1. C16H12N8Te2 (P-1, No. 2): HSE06+D3(BJ) calculated VBM–CBM gap 2.74 eV
2. BaSrCl4 (P4/mmm, No. 123), +0.8% biaxial strain in the (110) plane: PBE0 calculated VBM–CBM gap 7.06 eV
3. Pb2CoTeO6 (R-3, No. 148), +2.4% uniaxial strain along [0001]: HSE calculated VBM–CBM gap 3.44 eV
4. PtS2 (R-3m), at 2 GPa: HSE06+D3 calculated VBM–CBM gap 1.80 eV; vs lab value: PtS2 (P-3m1) at ambient pressure: band gap 0.95 eV
5. Hf3InN (Pm-3m, No. 221), on the lattice of Ti3InN: HSE calculated VBM–CBM gap 0.00 eV
6. AuAgCu2In2 (P3m1, No. 156): HSE calculated VBM–CBM gap 0.00 eV
7. K2CaBr4 (I4/mmm): r²SCAN calculated VBM–CBM gap 4.67 eV
8. TaVMo (Imma, No. 74), +1.2% shear strain between [010] and [001]: TM calculated VBM–CBM gap 0.00 eV
9. 2H delafossite copper aluminum oxide, +1% biaxial strain in the (10-10) plane: LDA calculated VBM–CBM gap 1.83 eV
10. Ti2Ta2CoAl7 (Imm2, No. 44): GGA-PBEsol calculated VBM–CBM gap 0.00 eV
11. Rh7Ag (Fm-3m, No. 225), +2.4% biaxial strain in the (001) plane: HSEsol calculated VBM–CBM gap 0.00 eV
12. Sr3Bi2S4Te2 (R-3m): rVV10 calculated VBM–CBM gap 0.95 eV